Calculated properties

ZnO (F-43m); r²SCAN; ρ_calc 5.73 g/cm³; energy above the lowest-energy combination of other phases 9 meV atom⁻¹; cohesive energy 3.78 eV/atom [experiment: ZnO (P63mc): density 5.66 g/cm³ (300 K), cohesive energy 728.18 kJ/mol, or 3.7735 eV per atom (atomisation enthalpy at 298 K)]
hexagonal F6TiTl2 (P6_3mc); r²SCAN; bulk modulus B0 27 GPa
Pb19SnO20 (P4), (101) surface; r²SCAN; surface energy σ 0.30 J/m²
rhombohedral Al4Co3Re (R-3m); r²SCAN; average volume per atom 12.1 Å³ per atom
orthorhombic Hf2O6Ti (Pbcn); r²SCAN+U; ρ_calc 8.06 g/cm³; energy above the lowest-energy combination of other phases 21 meV atom⁻¹
Ca3Mg2As2Te2 (R-3m); r²SCAN+rVV10; E_form -1.48 eV/atom
tetragonal C2NiRa (P4/nmm); r²SCAN; G-modulus 21 GPa; elastic modulus 57 GPa
Mg6Cd24SnSe29 (C2); HSEsol; E_form -0.80 eV/atom